r2SCAN+U run on PuCdCsCl6 [#74] finished: band centre from the valence band top (filled shells, Pu 5f) = -0.66 eV, electrons per atom (filled shells, Cl 3p) = 5.5, band centre from the valence band top (filled shells, Cl 3p) = -2.68 eV
r2SCAN run on Sr2ScAlO5 [Ima2] finished: mean Bader basin volume (Sr) = 16.7 Å³, mean Bader basin volume (Sc) = 8.1 Å³, mean Bader basin volume (Al) = 3.6 Å³, mean Bader basin volume (O) = 15.7 Å³
r2SCAN run on α-BP3N6 finished: nearest neighbours (B–N) = 1.55 Å, nearest neighbours (P–N) = 1.55 Å
r2SCAN run on SnRu4Y5 [#123], 119Sn Mössbauer parameters finished: isomer shift against CaSnO3 or SnO2 (Sn) = 2.06 mm/s, quadrupole splitting (Sn) = 0.99 mm/s, field gradient Vzz (Sn) = -12.0 ×10²¹ V/m², field gradient's asymmetry (Sn) = 0.00
r2SCAN+rVV10 run on MnIn2Se3S [P1] finished: bulk modulus = 34 GPa
r2SCAN run on Zr2GaSb [P21/m] finished: nearest neighbours (Zr–Ga) = 2.71 Å, nearest neighbours (Ga–Sb) = 2.79 Å
r2SCAN run on HfCu2Ca2S5 [#12] finished: mean Bader charge (Ca) = 1.54 e, mean Bader charge (Cu) = 0.47 e, mean Bader charge (Hf) = 2.22 e, mean Bader charge (S) = -1.25 e
r2SCAN+U+rVV10 run on W3CsBr3Cl4 [#163] finished: electron mass (in the ab plane) = 4.1 m_e, electron mass (along c) = 18 m_e
r2SCAN run on Zr3YN4 [#221] finished: states at the Fermi level per eV per atom of its element (Y 4d) = 0.25, states at the Fermi level per eV per atom of its element (Zr 4d) = 0.51, states at the Fermi level per eV per atom of its element (N 2p) = 0.096
r2SCAN run on MgMn4S8 [R-3m] finished: bulk over shear modulus = 1.57, longitudinal sound speed = 5.16 km/s, transverse sound speed = 3.03 km/s, mean sound speed = 3.36 km/s, Debye temperature = 373 K, minimum lattice thermal conductivity = 0.87 W/(m K)
r2SCAN run on InCe3 [#221] finished: nearest neighbours (Ce–Ce) = 3.46 Å, nearest neighbours (Ce–In) = 3.46 Å
r2SCAN run on Rh6CrMg5 [#71] finished: resistivity times mean free path along worst axis = 18.9 ×10⁻¹⁶ Ω m²